Simulation summary

In2GeTe in I-42d
functional: the study of doping limits (r2SCAN+rVV10, against HSE06's band edges)
n-type dopability limit below the conduction-band minimum (CBM): -0.404 eV
p-type dopability limit above the valence band edge: 0.15 eV

Sr2CrMoO6 in I4/m
functional: r2SCAN
volumetric mass density: 5.83 g/cm^3
decomposition energy (negative if stable): -13 meV per atom
atomization energy per atom: 5.75 eV per atom
electronic density of states at the Fermi level N(EF): 0.21 per eV per atom

PbPt7(SO4)8 in P-1
functional: r2SCAN
clamped-ion permittivity ε∞ computed with the r2SCAN functional: 3.26

ordered Mg0.5Cd0.5Te in P-4m2
functional: vdW-DF3-opt2
volume: 34.3 Å³/atom

SrNi2Ge2 in I4/mmm, (001) surface, slab: large
functional: BEEF-vdW, on RPBE's structures
BEEF-vdW sulfur adsorption energy E_ads: -2.99 eV

HgMoN2 in P63/mmc
functional: r2SCAN+rVV10
formation enthalpy: -0.18 eV per atom

Sr4Nb4O11N in P4/m, no spin
functional: r2SCAN
formation enthalpy: -2.98 eV per atom

CaYRuH6 in F-43m
functional: r2SCAN
volumetric mass density: 4.33 g/cm^3
decomposition energy (negative if stable): 43 meV per atom
atomization energy per atom: 3.58 eV per atom
electronic density of states at the Fermi level N(EF): 0.24 per eV per atom

Sm2Ta3O8S2 in Pnnm, (110) surface
functional: r2SCAN
surface energy: 1.10 J/m^2

TlSc4Se3 in P63/mmc
functional: r2SCAN
bulk modulus B0: 81 GPa

MgHg3Se4 in P-43m
functional: r2SCAN with spin-orbit coupling
valley splitting at the valence band maximum (r2SCAN): 0.000 meV

ZnV2O6 in C2/m
functional: a search for surface states (r2SCAN)
remark: may differ on a face or cut of like energy
calculated band gap of the surface at the semilocal level: 2.82 eV

CaMnSe2 in R-3m
functional: r2SCAN+rVV10
crystal elongation from the Wulff construction: 1
degree of flatness of the equilibrium particle shape: 1.01
fractional area of the dominant set of symmetry-equivalent faces on the Wulff polyhedron: 98 %
Wulff-shape surface energy Σγ_hkl A_hkl/ΣA_hkl: 0.52 J/m^2
formation energy of a 5 nm nanoparticle: -1.471 eV per atom
Wadell sphericity of the Wulff polyhedron: 0.81

CaCd7O8 in P-6m2
functional: HSE06
calculated band gap: 1.34 eV

ErMoO4Cl in C2/m
functional: r2SCAN
formation enthalpy: -2.75 eV per atom

KSmTe2 in R-3m
functional: HSE06
volumetric mass density: 4.99 g/cm^3
decomposition energy (negative if stable): -141 meV per atom